First-principles data

Compound; Case; Theory; Remark; ΔE_rxn (species adsorbed separately) [eV]
reaction HCOOH* → HCO* + OH* on Rh(211) precovered with 1.7 hfac per nm²; 1.78 nm² cell, hfac: hexafluoroacetylacetonate; optB88-vdW//rev-vdW-DF2; "not checked against measurements; the layer has a lower arrangement that the search missed; the search may have missed a lower arrangement of the layer"; -0.45